We ran optB88-vdW//rev-vdW-DF2 on the reaction Ru(PhEt)(chd)* → Ru(cyclo[C(CHCH3)CHCHCHCHCH])(chd)* + H* on Ru(0001) precovered with 1.3 PhEt per nm² (1.59 nm² cell, PhEt: ethylbenzene, chd: 1,3-cyclohexadiene) (remark: the same calculation in rev-vdW-DF2 missed its lab check on clean surfaces' barriers; any barrier to entering the layer is left out) and found that its energy of the activated complex relative to the reactant in the gas phase is -0.89 eV.